[GGA-PBEsol] RbK2OCl in P4/mbm, No. 127: enthalpy of formation = -1.4 eV atom⁻¹
[r²SCAN] Sc3Al2AgSe8 in R3m, No. 160: enthalpy of formation = -1.4 eV atom⁻¹